Compound; Symmetry; Case; Method; Vacuum work function [eV]; expt.
tetragonal MoSi2(101); -; -; r²SCAN; 5.07; MoSi2 (I4/mmm): work function = 4.73 eV
CaAg2Ga; Pnma; (100) surface; r²SCAN; 2.79; -
Cu2 Pt1 Sc3(01-14); P-3m1; -; r²SCAN; 3.60; -
Au1 Nb2 Se6(20-1); C2/m; -; r2SCAN+rVV10; 5.00; -
Cd3 Ho2 Ni2(010); Cmmm; non-spin-polarized; r²SCAN; 3.59; -
Rh3 Ti4(3-2-12); R-3; -; r²SCAN; 4.27; -
KSrCu2Te4; I4mm; (100) surface; r2SCAN+rVV10; 4.31; -
Sc5 Se6(010); C2/m; -; r²SCAN; 3.30; -
Pt1 Sr4(010); Cmce; -; r2SCAN+rVV10; 2.60; -
Ge1 Ir1 Sc1(112); Pnma; -; r²SCAN; 4.19; -
Nb4MoMn; P4/mmm; (210) surface, no spin; r²SCAN; 3.93; -
Cu6ZnFe2Sn3S12; I-4; (110) surface; r²SCAN; 5.42; -
FeB-type TiSi(210); -; -; r²SCAN; 4.43; -
Dy1 Fe1 Mn1(001); Imma; -; r²SCAN; 3.05; -
Li1 Mg3 Pb2(110); Pn-3m; -; r²SCAN; 3.62; -
MnCo8; I4/mmm; (211) surface; r²SCAN; 4.44; -
Al1 Co6 Sc12(321); Im-3; -; r²SCAN; 3.50; -
Sc5Pd4Si6; Immm; (013) surface; r2SCAN+rVV10; 3.74; -
La3Al2O7; I4/mmm; (001) surface; r²SCAN; 2.81; -
Ga1 Sr2(100); C2/m; -; r2SCAN+rVV10; 2.96; -
Ge4 Hf4 Nb1(031); Pnma; -; r²SCAN; 4.18; -
Fe2Ni5; C2/c; (201) surface; r²SCAN; 4.98; -
A15 Mo3Ir(310); -; -; GGA-PBEsol; 4.51; -
Cs1 Mo6 Se7(10-10); R-3; -; r²SCAN; 4.64; -